We ran rVV10 on TaWMo2S8 (P3m1) (+1.5% biaxial strain in the (0001) plane, other dimensions held) and found that its density of states within about 0.4 eV of the Fermi level is 0.194 states/eV per atom, its energy relative to the unstrained cell is 6.633 meV/atom and its mean in-plane stress, positive in tension is 3.691 GPa.

We ran HSE on Sn7Ge3PbSi (P3m1, #156) and found that its density of states within about 0.4 eV of the Fermi level is 0.047 states/eV per atom and its energy of mixing from Sn7Ge3Si2 and Sn7Ge3Pb2 in the P3m1 structure is 4.067 meV/atom.

We ran r²SCAN+SOC on V2TaCrNb2C6 (C2) (remark: not the ground state) and found that its density of states within about 0.4 eV of the Fermi level is 0.423 states/eV per atom, its largest spin moment on one atom is 2.304 μB and its largest orbital moment on one atom, in size is 0.003 μB.

We ran DFT-LDA on NiGa2Se4 (I-42m, #121) and found that its density of states within about 0.4 eV of the Fermi level is 0.761 states/eV per atom and its largest spin moment on one atom is 0.000 μB.

We ran HSE on CaLaGaSi (Amm2) and found that its density of states within about 0.4 eV of the Fermi level is 0.365 states/eV per atom.

When ZrSnTi2Te8 (C2/m, #12) is calculated with DFT-LDA, the density of states within about 0.4 eV of the Fermi level is 0.536 states/eV per atom.

When Pt2AgAu5 (I4/mmm) is calculated with r²SCAN, the density of states within about 0.4 eV of the Fermi level is 0.390 states/eV per atom, the highest zone-centre vibration of the computed cell is 169.5 cm⁻¹ and the energy of mixing from PtAg3 and PtAu3 in the Pm-3m structure is -22.19 meV/atom.

We ran HISS on Y6NbO12 (R-3, #148) and found that its density of states within about 0.4 eV of the Fermi level is 0.415 states/eV per atom.

We ran MS-B86bl on Li3Lu3Zn2Ag (P-62m, #189) and found that its density of states within about 0.4 eV of the Fermi level is 0.804 states/eV per atom.

When Ti4NbS5Se5 (P3m1) is calculated with HSE, the density of states within about 0.4 eV of the Fermi level is 0.254 states/eV per atom.

When CaTi2Ir3 (P4/mmm, #123) is calculated with DFT-LDA, the density of states within about 0.4 eV of the Fermi level is 0.647 states/eV per atom.

We ran HSE06+D3(BJ) on Hf2TaMoS4Se4 (C2/m, #12) (remark: not the ground state) and found that its density of states within about 0.4 eV of the Fermi level is 0.096 states/eV per atom, its spin polarisation near the Fermi level is 11.43 % and its largest spin moment on one atom is 2.023 μB.